{"formula": "Mo(cyclo[CCHCHCHCH]) adsorbed on Si-terminated Mo3Si(110) precovered with 20.7 Si per nm²", "case": "lateral cell area: 1.35 nm²", "xc": "rev-vdW-DF2", "remark": "the surface itself rearranges; the layer rearranges into a lower form than its reference; an adsorbed state may be short-lived; the layer is metastable", "smallest bond length between Mo of the adsorbate and Si of the surface [Å]": 2.45, "smallest bond length between C of the adsorbate and Si of the surface [Å]": 1.90, "longest molybdenum-carbon bond length in the adsorbate [Å]": 2.38, "largest C-C bond length inside the adsorbate [Å]": 1.46}